Simulation summary

formula	symmetry	case	method	remark	result	measured
hexagonal ZnS	-	external pressure of 2 GPa	HSE06	-	calculated min. direct gap 3.427 eV	ZnS (2H, P63mc) at ambient pressure: band gap = 3.91 eV (2 K, gap at Gamma)
Ba2As	I4/mmm	-	PBEsol	without LO-TO splitting	top zone-centre optical mode 140 cm-1	-
IrCe	P63/mmc	-	PBEsol	-	bulk modulus 128 GPa	-
Cu8Cr	I4/mmm	-	PBEsol	-	wavenumber of the lowest-lying optical phonon at the Brillouin zone centre (negative if imaginary) 138.2 cm-1	-
Ge3C	P-3m1	-	PET-OMat-S (machine-learned potential)	-	wavenumber of the lowest-lying optical phonon at the Brillouin zone centre (negative if imaginary) 46.90 cm-1	-
MgSbTe2Br	C2/m	-	HSE06	-	density 4.928 g cm⁻³; average nearest-neighbor distance 2.801 Å; cell parameter a 14.40 Å; b 4.129 Å; unit-cell edge length c 10.92 Å; angle β between the conventional lattice vectors a and c 92.96 °	-
WNiP2	P63/mmc	-	r2SCAN	-	cell parameter a 3.334 Å; unit-cell edge length c 11.16 Å; density 9.414 g cm⁻³; average nearest-neighbor distance 2.340 Å	-
Ag2LaMg2	I4/mmm	-	PBEsol	-	DOS near EF (about ±0.2 eV) 0.679 states/eV per atom; Drude ħω_p (rms average over x, y and z) 5.156 eV; in-plane Drude plasma frequency 5.216 eV; Drude ħω_p (c-axis component) 5.032 eV; directionally averaged resistivity–mean free path product 11.24 10⁻¹⁶ Ω m²; basal-plane resistivity scaling figure of merit (ρ0λ) 11.12 10⁻¹⁶ Ω m²	-
AlNaSe2	C2/c	-0.8% isotropic strain within the (001) plane	HSE06	-	average volume per atom 25.3 A^3/atom	-
AlNi2Mo	P4/mmm	+1.5% shear deformation between [110] and [001]	HSE06	-	calculated energy gap 0.00 eV	-
Ge2Si	Imm2	uniaxial [001] strain of -4.5%, laterally clamped	GFN1-xTB (tight binding)	-	strain energy Es 17.22 meV/atom; tension-positive uniaxial stress -5.314 GPa	-
TaIr2Cu	P4/mmm	-	PBEsol	-	elastic stiffness coefficient c13 240.8 GPa; elastic stiffness coefficient c33 423.9 GPa; elastic stiffness coefficient c44 157.1 GPa; Drude ħω_p (rms average over x, y and z) 3.564 eV; in-plane Drude plasma frequency 3.696 eV; Drude ħω_p (c-axis component) 3.284 eV	-